Computed values

A self-trapped electron in MgBeS2 in I-42d was studied in r2SCAN (remark: no self-trapped carrier was found), where its energy gain upon self-trapping equals 0.00 eV.